Computed values

Calculations on barium thiosilicate (Pnma) with r2SCAN meta-GGA yield an optical dielectric constant calculated with r2SCAN of 4.68.
With r2SCAN meta-GGA, we obtain for TiMnSi (P-62m) a theoretical density of 5.08 g cm⁻³, an energy relative to competing phases of -108 meV/atom, an E_coh per atom of 4.86 eV atom⁻¹ and a DOS at EF of 0.44 per eV per atom.
Calculations on half-Heusler ScNiBi with HSE06 hybrid DFT yield a calculated Eg^dir of 1.30 eV.
Calculations on the (310) surface of antiperovskite Mn3CuN (Pm-3m) with r2SCAN meta-GGA yield a surface energy per unit area of 1.74 J m⁻².
Calculations on Ni2Be2Cd (I4/mmm) with r2SCAN meta-GGA yield a mean atomic volume of 11.9 Å³/atom.
With r2SCAN+rVV10, we obtain for Tl3CdF5 (P4/nmm) a mean atomic volume of 18.7 Å³/atom.
With DFT (PBE), we obtain for Ta4ReRu3 (Im-3m) a mean atomic volume of 16.1 Å³/atom.
Calculations on AgZr2Se4 (P-3m1) with r2SCAN+D4 yield a mean atomic volume of 25.7 Å³/atom.
Calculations on Ba4FeO5 (Immm) with r2SCAN+U yield an E_form of -2.60 eV atom⁻¹.
With r2SCAN meta-GGA, we obtain for Li2Be3GeN4 (R3m) a shear modulus μ of 61 GPa and an elastic modulus (E) of 159 GPa.
As measured, SnBr2 (Pnma) has a band gap of 3.4 eV. Calculations on stannous bromide (P4_322) with HSE06 hybrid DFT yield a calculated band gap of 1.73 eV.
Calculations on NaNiInF6 (P-31c) with r2SCAN+U (remark: the magnetic order is undecided) yield a max. atomic moment of 1.75 μB, a μ0M of 0.19 T and an energetic preference for ferromagnetism over the lowest-lying alternative ordering of 0.0 meV per magnetic atom.
With r2SCAN+U, we obtain for Mn2Al2O7 (C2/m) a calculated band gap of 2.34 eV.
With HSE06 with spin-orbit coupling, we obtain for KCa2Tl (Fm-3m) a valley splitting Δv of the valence band edge at the HSE06 level of 0.000 meV and an Eg^dir − Eg (HSE06+SOC) of 0.28 eV.
Calculations on Zr2Fe3Si (P6_3/mmc) with DFT (PBE) yield a mean atomic volume of 14.4 Å³/atom.
Calculations on RbSbAsF7 (P1) with HSE06 hybrid DFT yield a calculated band gap of 5.84 eV.
As measured, Rb3Sb (Fm-3m) has a band gap of 1.0 eV (β). With HSE06 hybrid DFT, we obtain for cubic Rb3Sb (Fm-3m) a calculated band gap of 1.10 eV.
With HSE06 hybrid DFT, we obtain for CsTl2TaTe4 (I-42m) a calculated band gap of 2.37 eV.
With r2SCAN+rVV10, we obtain for Rb2PtAs2 (Cmcm) a theoretical density of 5.73 g cm⁻³ and an E_coh per atom of 3.38 eV atom⁻¹.
With HSE06 hybrid DFT, we obtain for ordered In0.5Al0.5Cl2 (P2_1/c) a calculated band gap of 4.84 eV.
With r2SCAN meta-GGA, we obtain for WIrB (Pnma) a bulk modulus B of 355 GPa.
With r2SCAN meta-GGA, we obtain for CaEu(CO3)2 (Pmn2_1) (remark: the magnetic order is undecided) a magnetic moment per atom of 0.70 μ_B/atom.
With HSE06 hybrid DFT, we obtain for Hf7O8N4 (P1) a calculated band gap of 4.57 eV.
Calculations on β-NbRu with DFT (PBE) yield a theoretical density of 10.08 g cm⁻³, an E_coh per atom of 7.04 eV atom⁻¹ and a DOS at EF of 1.73 per eV per atom.